crystal; space group; method; MAE/V [MJ/m³]; magnetocrystalline energy [meV per magnetic atom]
Sr2V(BO3)2; R-3m; r2SCAN + SOC; 0.016; 0.013